Tb3SnTe2 in C2/c was studied in r2SCAN+rVV10, where its compression modulus equals 65 GPa.
The (001) surface of ZrTi3As2 in I4mm was studied in r2SCAN, where its DFT-r2SCAN adsorption energy of atomic fluorine equals -2.626 eV.
Within r2SCAN, a dilute Fe solute in Zr2TaC2 in C2/c is found to have an E_sol(Fe) of 2.26 eV, an enthalpy of solution of Fe at saturation of 2.45 eV and a Fe solute misfit volume ΔV of -4.0 Å^3.
Within r2SCAN+rVV10, In3AsSe6 in P21/m (no spin) is found to have an E_form of -0.54 eV per atom.
A (010) slab of ordered Ga0.5Al0.5N in Pna21 was studied in r2SCAN+rVV10, where its surface energy γ equals 2.45 J/m^2.
Within r2SCAN+U, Na2MgCrF7 weberite (remark: the magnetic order is undecided) is found to have a net magnetization of 0.27 Bohr magnetons per atom.
Within r2SCAN, CaRh6GeSb3 in P-6m2 is found to have an E_form of -0.64 eV per atom.
Within r2SCAN+rVV10, a (010) slab of orthorhombic SrSnO3 in Pnma is found to have a surface energy γ of 1.52 J/m^2.
Within r2SCAN, Pt31ZrS32 in Imm2 is found to have a density of 9.88 g/cm3, a ΔE vs. competing phases of 38 meV atom⁻¹, a cohesive energy of 4.88 eV per atom and an electronic DOS g(E_F) of 0.13 per eV per atom.
Within PBEsol, the (101) surface of LaPtGe in I41md is found to have a surface energy γ of 1.26 J/m^2.
Within TASK, rhombohedral Al4C3 in R-3m is found to have a computed E_g^dir − E_g (TASK) of 0.72 eV.
Molybdenum on the silver site (Mo(Ag)) in Ag2HgSiTe4 in I-42m was studied in the study of a defect (r2SCAN+rVV10, along one configuration coordinate), where its defect luminescence FWHM at 300 K equals 0.21 eV and its defect electron-phonon coupling strength (Huang-Rhys S) equals 11.4.
Within PBEsol, CaCuIn2 in Cmcm is found to have a shear modulus G of 36 GPa and a modulus of elasticity in tension of 91 GPa.
Mg2HgSe3 in Cmc21 was studied in HSE06, where its computed lowest direct bandgap equals 2.34 eV and its computed E_gap with SO coupling equals 2.22 eV.
Within PBEsol, SbTeSe4 in P2/m is found to have an E_form of -0.09 eV per atom.
A (100) slab of Co14Ni in P42/mnm was studied in r2SCAN, where its surface energy γ equals 2.53 J/m^2.
Within r2SCAN+rVV10, a (10-10) slab of Sc3Bi2Se in P63/mmc is found to have a surface energy γ of 0.92 J/m^2.
Within r2SCAN, the (110) surface of Heusler Ni2NbGa in Fm-3m (remark: on (110), N next to Nb, H to Nb and Ni) is found to have a r2SCAN NH3* dissociation barrier of 0.90 eV, a dissociative chemisorption energy of NH3 with fragments on neighbouring sites at the r²SCAN level of -1.84 eV and an E_TS for NH3 dissociation in r2SCAN of -0.451 eV.
Within r2SCAN, a (0001) slab of C14 Laves phase UNi2 is found to have a surface energy γ of 1.92 J/m^2.
Within r2SCAN+rVV10, YAlSe3 in Pm is found to have a net magnetization of 0.00 Bohr magnetons per atom.
A (001) slab of FeNi2 in I41/amd was studied in r2SCAN, where its vacuum work function equals 4.74 eV.
Within r2SCAN, Sr3Hg3Sn2 in Cmcm is found to have an average volume per atom of 30.2 Å3/atom.
Within the study of a defect in HSE06 (with r2SCAN's lattice and size correction), zirconium on the scandium site (Zr(Sc)) in pyrochlore Sc2Ge2O7 is found to have a HSE06 acceptor ionisation energy of the defect, measured from the top of the valence band of 5.21 eV, a HSE06 energy separation between the deepest defect level and the nearest band edge of 0.79 eV and an E_C − E_D of the dopant (HSE06) of 0.79 eV.
Within r2SCAN+rVV10, ordered Mg0.5Hg0.5Se in I-42d is found to have a density of 5.80 g/cm3, a ΔE vs. competing phases of 36 meV atom⁻¹ and a cohesive energy of 2.82 eV per atom.